DFT results

According to r2SCAN meta-GGA, an InLa3B(111) slab [Pm-3m, No. 221] (terminated by B over La3In) has a work function φ of 3.85 eV.

According to r2SCAN meta-GGA, a NaCs2C6N9(11-20) slab [P63/m, No. 176] (terminated by N over half a layer of C4N4, half a layer of C4N4, N and N, from the bulk band edges) has an electron affinity of 1.86 eV.

According to HSE06 hybrid DFT, the In–N complex (InZn–NO) in B4 zinc oxide has a (+/0) CTL above the VBM of 0.58 eV and a (+/0) CTL below the CBM of 1.95 eV.

According to r²SCAN+rVV10, GaGeAsS [P3m1] has an exfoliation energy (E_exf) of 15.6 meV/Å^2, an exfoliation energy of 46 meV atom⁻¹, an exfoliation energy relative to a lower-energy bulk stacking of 16.3 meV/Å^2 and a vacuum level difference between the two sides of the monolayer of 0.19 eV.

According to HSE06 hybrid DFT, a TaNd3O7(110) slab [C2221, No. 20] (terminated by O over 2 O, from the bulk band edges) (remark: 4f levels left out) has an ionization potential of 6.82 eV.

According to r2SCAN meta-GGA, NbTiCa2O6 [P21/m, No. 11] has a computed E_gap of 0.00 eV.

At the r2SCAN meta-GGA level, a WPuC2(101) slab [Pnma, No. 62] (terminated by Pu over C) shows a mean of the two principal surface stresses (tension positive) of -2.8 N/m.

According to HSE06 hybrid DFT, silicon disulfide (SiS2) [P21/c, No. 14] has a computed band gap of the monolayer of 4.25 eV.

According to r2SCAN meta-GGA, a (001) slab of lithium indium diphosphate (LiInP2O7) [P21, No. 4] (terminated by half a layer of O over PO, half a layer of O and O, from the bulk band edges) has an ionization potential of 10.41 eV.

According to r2SCAN meta-GGA, a Heusler InZrAu2(110) slab (terminated by InZrAu2 over InZrAu2) has a mean of the two principal surface stresses (tension positive) of 2.8 N/m.

According to r2SCAN meta-GGA, a random alloy of Nb0.5V0.5As2 [C2/m] has a ΔH_mix of 19.0 meV atom⁻¹, an interaction parameter of mixing Ω_mix of 0.228 eV per shared site, a ρ of 7.15 g/cm^3 and a relative volume deviation from Vegard's law of 0.4 %.

According to r²SCAN+U, a VZrO4(11-1) slab [P2/c, No. 13] (terminated by O over 2 O) has a local magnetic moment of the topmost V atoms of 0.74 μB.